Simulation summary

Within DD-PBE0 on HSE06 geometries, the point defect C_O in alpha-Al2O3 (charge 0, spin 1, about C2 symmetry) is found to have a summed spin population Σρ(Al) of 0.20 electrons, a summed spin population Σρ(C) of 1.45 electrons and a summed spin population Σρ(O) of 0.35 electrons.